Computed values

| Crystal | Symmetry | Functional | Result | experiment |
|---|---|---|---|---|
| AgPbSeI | #156 | HSE06 with spin-orbit coupling | share of the conduction edge's spins on one axis in HSE06 50 %; spin splitting at the conduction edge in HSE06 333 meV; band gap with spin-orbit coupling in HSE06 1.18 eV; spin splitting at the valence edge in HSE06 107 meV; Rashba coefficient of the conduction edge in HSE06 2.58 eV Å; overall share of the conduction edge's spins on one axis in HSE06 50 % | - |
| TlGeBr2Cl | #8 | HSE06 with spin-orbit coupling | share of the conduction edge's spins on one axis in HSE06 90 %; spin splitting at the conduction edge in HSE06 24 meV; band gap with spin-orbit coupling in HSE06 1.32 eV; share of the valence edge's spins on one axis in HSE06 52 %; spin splitting at the valence edge in HSE06 1 meV; Rashba coefficient of the conduction edge in HSE06 0.72 eV Å | - |
| PbYO2Cl | #107 | HSE06 with spin-orbit coupling | share of the conduction edge's spins on one axis in HSE06 50 %; spin splitting at the conduction edge in HSE06 2 meV; band gap with spin-orbit coupling in HSE06 4.10 eV; spin splitting at the valence edge in HSE06 22 meV; Rashba coefficient of the conduction edge in HSE06 0.28 eV Å; overall share of the conduction edge's spins on one axis in HSE06 50 % | - |
| Sb2Te3 | R3m | HSE06 with spin-orbit coupling | share of the conduction edge's spins on one axis in HSE06 50 %; spin splitting at the conduction edge in HSE06 102 meV; band gap with spin-orbit coupling in HSE06 0.19 eV; share of the valence edge's spins on one axis in HSE06 50 %; spin splitting at the valence edge in HSE06 84 meV; Rashba coefficient of the conduction edge in HSE06 1.94 eV Å | Sb2Te3 (R-3m): band gap = 0.3 eV (300 K) |